polar o-ZrO2 co-doped with cation-site La (6.25%) and anion-site Cl (3.12%) (zero stress, one Zr30La2O62Cl2 special quasirandom structure (SQS)) was studied in DFT-LDA (remark: not checked against measurements), where its calculated electronic band gap (counting any defect levels) equals 3.69 eV.

The reaction Pb* + 2 F* + 2 Al(CH3)3(g) → Pb vacancy + Pb(CH3)2(g) + 2 AlF(CH3)2(g) at a top Pb atom (originally bonded to 7 F) on (111) crystal plane of beta-phase PbF2, as a surface (1.35 nm² supercell) was studied in RPBE//r2SCAN+rVV10 (remark: r2SCAN+rVV10 missed its lab check on which materials etch; may include a rearrangement of the surface; the vacancy's form may be peculiar to r2SCAN+rVV10), where its overall reaction energy per atom removed equals 1.90 eV.

A C atom (bonded to H and 2 C; one of 5 alike) of intact adsorbed aniline on bare AlN (10-10) substrate (surface coverage 1.08 nm⁻²) was studied in PBEsol ΔSCF on r2SCAN+rVV10 geometries (remark: not checked against measurements), where its core-level C 1s binding-energy shift relative to C bonded to H and 2 C in gaseous aniline, a mean over 5 such atoms equals 0.34 eV.

Within r2SCAN+rVV10, the band of the rock of CH3 bonded to Ga (the 2nd highest in wavenumber of 3 such; 2 modes per cell) at the reacting site after the step Ga(CH3)3(g) → Ga(CH3)2* + CH3* (at two bonded surface atoms (bare Si and bare Si)) on otherwise H-covered Si(110) (1.3 nm² cell) (remark: not checked against measurements; the product may have lower forms) is found to have an IR intensity per cell with the field normal to the surface of 2.5 km/mol.

Within DFT-LDA, Sr/Ti co-doped rocksalt GaN with 4.17% Sr and 4.17% Ti on the cation sites (zero stress, one Ga44Sr2Ti2N48 special quasirandom structure (SQS)) (remark: the same calculation in r2SCAN+rVV10 missed its lab check) is found to have a relative energy (wurtzite phase = 0) of 757.4 meV per formula unit.

Within r²SCAN, interstitial H in amorphous In-W oxide (In:W = 5:1) (charge -1, with H bonded to In at 1.87 Å, In at 1.97 Å, and 2.57 Å from the nearest O) (remark: a learned potential made the glass; this method's wavenumbers just missed their lab check) is found to have a highest harmonic vibrational frequency of H of 1461 cm⁻¹ and a Bader charge of H of -0.44 e.

Within rev-vdW-DF2//r2SCAN+rVV10, the ligand transfer F* + BBr3 → Br* + BFBr2, which hands Br to a top Si atom (originally bonded to 3 O and 1 F) on amorphous SiO2 with 4.1 F per nm² (1.45 nm² cell) (remark: r2SCAN+rVV10 missed its lab check on barriers; one patch of a glass that a learned potential made; the surface is metastable, as it has a lower form) is found to have a reaction barrier with respect to the adsorbed reactant of 1.53 eV, a transition-state energy relative to the separated reactants of 1.10 eV, a barrier for the reverse step, starting from the adsorbed products of 1.37 eV and an effective barrier including desorption, defined as the largest rise from any state to a later state of 1.53 eV.

Within r²SCAN, vacancy-mediated calcium diffusion in tantalum metal (Ta) [Im-3m] (on the Ta sublattice, in a pair with one Ta vacancy) (remark: not checked against measurements; may not be converged with the cell's size) is found to have an impurity–vacancy binding energy (positive if attractive) of 1.07 eV.

Within GGA-PBEsol, Ga solute at the Σ3 (112)[1-10] STGB in fcc Al (one segregated atom for every 0.78 nm² of boundary) (remark: the same calculation in r2SCAN missed its lab check) is found to have a ΔE_seg for the most stable segregation site, bulk Al substitutional reference (negative = attractive) of -0.12 eV.

AlEt3 adsorbed on amorphous HfO2 with 6.7 F per nm² (undissociated, 0.84 molecules/nm²) was studied in RPBE-D3//r2SCAN+rVV10 (remark: not checked against measurements; one small patch, and a learned potential made the glass; counts from the monomer, though the vapour can be largely dimers; the surface is metastable, as it has a lower form), where its binding energy to the surface (negative if bound) equals -1.61 eV.

Within HSE, gallium at the zirconium position (Ga_{Zr}) in monoclinic zirconium oxide (charge +2, spin 3/2, about C1 symmetry, nucleus: O with 1 Ga at 1.92 Å and 3 Zr at 2.22 to 2.47 Å, 3.25 Å from the atom with the most spin) (remark: a lower, rearranged state exists) is found to have an integrated p spin density inside the atomic PAW sphere of 0.044 electrons.

An O atom (bonded to 2 In, 1 Ga and 1 Zn; 3.81 Å from the defect) at interstitial H (charge +1; as a hydroxyl; nearest metals Ga at 2.4 Å, Zn at 2.4 Å, Ga at 2.9 Å, Zn at 3.0 Å and In at 3.3 Å) in amorphous oxide with a metal composition of In:Ga:Zn = 2:1:2 was studied in r²SCAN (remark: not checked against measurements; a learned potential made the glass; without the cell's charged background, about 0.2 eV higher per unit of positive charge; with the core hole its sign may differ), where its O 1s BE shift (initial state only) vs. mean O BE of the defect-free film equals 0.04 eV and its initial-state O 1s core-level shift (CLS) from the same atom's binding energy in the pristine structure equals 0.09 eV.